Computed values

Sr₂CaSe₃ in #164; r²SCAN + SOC; valence-band ΔSO 0.40 eV; valence-band spin splitting Δv 0.00 meV; coefficient α of the SOC-induced valence-band spin splitting 0.00 eV Å; conduction-electron spin splitting 0.00 meV; coefficient α of the linear-in-k spin splitting in the conduction band 0.00 eV Å
Ba₃Se₂S in #15; r²SCAN+rVV10; B0 42 GPa